DFT results

crystal & space group & case & theory & remark & E_surf with the bulk solid and H2 molecules as reference states [J/m2] \\
\hline
zinc-blende SiGe(110) surface & - & H-terminated 3.9 Å slab & vdW-DF-cx & - & 0.280 \\
hexagonal diamond Si(10-10) surface & - & H-terminated 16.7 Å slab & PET-OMat-S (machine-learned potential) & - & 0.083 \\
4H-Ge & P63/mmc & (0001) surface, 20.0 Å film, hydrogen-capped & PW91 & doubtful: it includes the strain energy of another functional's geometry & 0.240 \\
2H-SiC(10-10) surface & - & H-terminated 16.0 Å slab & MACE-MPA-0+D3(BJ) (machine-learned potential) & - & -0.072 \\